formula  symmetry  case  theory  remark  result
Ag3Cu5O4  Cm  under uniaxial strain of +1.6% in the [001] direction  GGA-PBEsol  doubtful: the gap is so narrow that the bands may be inverted  conduction-band effective mass 1.09 m_0
ordered Zr0.5Ti0.5VO4  C222  -1.5% strain along [100], no Poisson relaxation  GGA-PBEsol  -  net spin moment 0.2 μ_B/atom
Sb2ScAlO6  C2/m  -  GGA-PBEsol  -  E_f -2.1 eV/atom
Ge3N2O3  Cmc21  -  LDA  -  conduction-band effective mass 0.20 m_0